rutile GeO2 (space group P42/mnm), N on O's site next to a vacancy of O, charge -1, C1 symmetry | RPBE at r²SCAN's lattice | average N–Ge bond length over 3 bonds to the defect N: 1.830 Å